Computed values

According to PBEsol ΔSCF on r²SCAN+rVV10 geometries, a surface In atom (bonded to 3 As, and to Cl of the adsorbate; 0.3 Å below the adsorbate-free surface's top heavy atom) beside the adsorbed product of the step HfCl4 → HfCl3* + Cl* on InAs(110) (clean surface) (at a coverage of 0.64/nm²) (remark: its lab check passed, but had no case like this; the product may have lower forms) has an EB(In 3d5/2) − EB(substrate In 3d5/2) of 0.09 eV.